Simulation summary

crystal  space group  method  result
Ca2GeSe3  Cm  DFT-HSE06  calculated bandgap energy 2.63 eV
Zr3S4  Cmmm  DFT-r2SCAN  magnetization M 0.00 Bohr magnetons per atom
TiSnO4  Pnc2  DFT-r2SCAN  magnetization M 0.00 Bohr magnetons per atom
Al7GeSc3Zn  Cmcm  DFT-r2SCAN  rigidity modulus 65 GPa; Young's modulus 158 GPa
GeMo6Ru  Pm-3  DFT-r2SCAN  formation energy from the elements -0.03 eV atom⁻¹
As4Mn4Ni3  P-43m  DFT-r2SCAN  magnetization M 1.47 Bohr magnetons per atom
AsPo2  P21/c  r²SCAN+rVV10  volume 33.0 Å3/atom
CrHfSbO6  P42nm  r²SCAN+U  formation energy from the elements -2.60 eV atom⁻¹